Calculations on HfTi2NbN4 in P3m1 with DFT-PBEsol yield a softest optical mode frequency at q = 0 (negative if unstable) of 111.6 cm⁻¹, a 300 K lattice-scattering resistivity in the basal plane of 82.56 micro-ohm cm, a phonon-limited electrical resistivity ρ_c at 300 K of 19.32 micro-ohm cm, a λ_ep of 0.610 and an electronic mean free path at T = 300 K of 3.495 nm.
With vdW-DF-cx, we obtain for monoclinic PbSrBa2TeS3 in Pm a formation energy per atom of -1.9 eV per atom.
With MEAM (force field), we obtain for tetragonal Al3Fe4 in I4/mmm (+4.5% uniaxial strain along [001], other dimensions held) a softest optical mode frequency at q = 0 (negative if unstable) of 95.69 cm⁻¹.
Calculations on Zn8S5Te3 in P3m1 with DFT-PBEsol yield a softest optical mode frequency at q = 0 (negative if unstable) of 24.66 cm⁻¹, a directionally averaged lattice thermal conductivity κ_L at 300 K of 6.832 W/(m K), a lattice thermal conductivity perpendicular to the c axis at 300 K of 7.690 W/(m K) and a lattice thermal conductivity (κ_xx + κ_yy + κ_zz)/3 at 300 K with one isotope per element of 7.044 W/(m K).
Calculations on rhombohedral SrBaICl3 in R3m with DFT-HSE06 yield a transverse elastic wave velocity in the polycrystal of 1.609 km s⁻¹ and a θ_D^el of 162.5 K.
With r2SCANh+SOC, we obtain for trigonal Ti2CN4 in P-3m1 a cell volume per atom of 10 Å^3/atom.
With DFT-PBEsol, we obtain for tetragonal Al2Ga4P3As3 in P-4m2 a C13 of 56.37 GPa, a C33 of 119.8 GPa, a C44 of 58.14 GPa, a Poisson's ratio (Hill) of 0.253, a hardness (Vickers, empirical estimate) of 6.934 GPa and a polycrystalline longitudinal elastic wave velocity v_l of 5.753 km s⁻¹.
Calculations on cubic NbBa2LiO6 in Fm-3m with DFT-r2SCAN (remark: doubtful: a missing or small moment may come from starting with too little spin, or none) yield a formation energy per atom of -2.5 eV per atom.
Calculations on monoclinic PdTeSe in P2_1/c (+1.6% uniaxial strain along [010]) with rVV10 yield a cell volume per atom of 24 Å^3/atom.
Calculations on rhombohedral MgBa4Te5 in R-3m with DFT-HSE06 yield a formation energy per atom of -1.8 eV per atom.
Calculations on BeMg3Te4 in P-43m with DFT-r2SCAN yield a static relative permittivity of 8.
Calculations on tetragonal NiRuMo2 in P4/mmm with rMS-RPBEl yield a cell volume per atom of 14 Å^3/atom.